Calculated properties

Calculations on the initial uptake of MoCl5 with no inhibitor on bare Mo(110) surface relative to amorphous Ta2O5 with 4.7 OH nm⁻² (precursor pressure at the surface 10 Pa) with transition-state theory on rev-vdW-DF2//r2SCAN+rVV10 (no better than guessing on published processes) (remark: this method missed its lab check on sticking probabilities; first steps on ideal surfaces, not a film's selectivity; one patch of a glass that a learned potential made; the slab has a lower form; this approach missed its lab check on selectivity; uptake on Mo(110) may be too high; uptake on Ta2O5 may be too high) yield a log10 of the uptake rate on Mo(110) over that on Ta2O5 (250 °C) of 0.0, a log10 of the uptake rate on Mo(110) over that on Ta2O5 (400 °C) of 0.0 and a log10 of the uptake rate on Mo(110) over that on Ta2O5 (550 °C) of 0.0.